Calculated properties

[DFT (r2SCAN)] In2SSe2 [Imm2, orthorhombic]: formation energy per atom = -0.70 eV atom⁻¹
[PET-OMat-S (machine-learned potential)] Hf3Zr2TiSn2 [Fmmm, orthorhombic]: formation energy per atom = -0.28 eV atom⁻¹
[WC] CdSiPAs [I2_12_12_1, orthorhombic] (remark: doubtful: it includes the strain energy of another functional's geometry): formation energy per atom = -0.15 eV atom⁻¹
[N12] Hf3Si [I4/mmm, tetragonal]: formation energy per atom = -0.39 eV atom⁻¹
[DFT-PBEsol] W4C3 [Cmmm, orthorhombic]: formation energy per atom = 0.01 eV atom⁻¹
[MACE-MPA-0 (machine-learned potential)] TaTiCN [Imm2, orthorhombic]: formation energy per atom = -0.72 eV atom⁻¹
[DFT (LDA)] CaPbScIn [F-43m, cubic]: formation energy per atom = -0.46 eV atom⁻¹
[MS1] CsPSSe2 [Immm, orthorhombic]: formation energy per atom = -0.67 eV atom⁻¹
[SOGGA11] V2CSn MAX phase [P63/mmc]: formation energy per atom = -0.56 eV atom⁻¹
[PET-OMat-S (machine-learned potential)] BaAg5 [F-43m, cubic]: formation energy per atom = -0.11 eV atom⁻¹
[hybrid DFT (HSE06)] Mg3ZnAl3Ge2 [P-62m, hexagonal] (remark: doubtful: it includes the strain energy of another functional's geometry): formation energy per atom = -0.11 eV atom⁻¹
[SevenNet-0 (machine-learned potential)] Zn3Se2Te [Imm2, orthorhombic]: formation energy per atom = -0.63 eV atom⁻¹
[SCAN] SrCu2Cd [R-3m, rhombohedral]: formation energy per atom = -0.12 eV atom⁻¹
[hybrid DFT (HSE06)] TiCuIn [P6_3/mmc, hexagonal]: formation energy per atom = -0.12 eV atom⁻¹
[hybrid DFT (HSE06)] MgLa2ZrO6 [R3, rhombohedral]: formation energy per atom = -3.48 eV atom⁻¹
[DFT-PBEsol] Ca6S5Se [C2/m, monoclinic]: formation energy per atom = -2.19 eV atom⁻¹